DFT results

When B2C in P4/mmm is calculated with HSE06 hybrid DFT, the theoretical smallest direct band-gap energy Eg,dir is 2.78 eV and the mass density is 1.84 g/cc. When CoNaF4 in P2_1/c is calculated with r2SCAN+U, the theoretical smallest direct band-gap energy Eg,dir is 2.82 eV.